Calculated properties

Within r²SCAN ΔSCF on r²SCAN+rVV10 geometries, a surface Ge atom (bonded to H and 3 Ge; 0.4 Å below the adsorbate-free surface's top heavy atom) beside the adsorbed product of the step N2H4 → NHNH2* + H* (N2H4 dissociates at a bond to H) on bare Ge(100), with buckled dimers (p(2×2)) (coverage 0.78 per nm²) (remark: a 3p hole stands in for the 3d one; the product may have lower forms) is found to have a core-level Ge 3d5/2 binding energy (from the vacuum level of the adsorbate-free surface, calibrated to one measured line) of 33.61 eV, a core-level Ge 3d5/2 binding-energy shift (relative to the substrate's own line) of -0.19 eV, an initial-state part of the Ge 3d5/2 shift (relative to the substrate's own line) of -0.34 eV and a final-state (screening) part of the Ge 3d5/2 shift (relative to the substrate's own line) of 0.15 eV.
A surface Ge atom (bonded to 2 Si and Ge, and to Al of the adsorbate; 0.4 Å below the adsorbate-free surface's top heavy atom) beside reacted AlMe2Cl (split into CH3AlCl (on Ge and Si) and CH3 (on Si)) on p(2×2) asymmetric-dimer phase of clean Si0.5Ge0.5(100) (surface coverage 0.82 nm⁻²) was studied in r²SCAN ΔSCF on r²SCAN+rVV10 geometries (remark: its lab check passed, but had no case like this; one random arrangement of the alloy; a 3p hole stands in for the 3d one; other products may be lower), where its core-level Ge 3d5/2 binding energy (from the vacuum level of the adsorbate-free surface, calibrated to one measured line) equals 34.01 eV, its core-level Ge 3d5/2 binding-energy shift (relative to the substrate's own line) equals 0.09 eV, its initial-state part of the Ge 3d5/2 shift (relative to the substrate's own line) equals 0.05 eV and its final-state (screening) part of the Ge 3d5/2 shift (relative to the substrate's own line) equals 0.04 eV.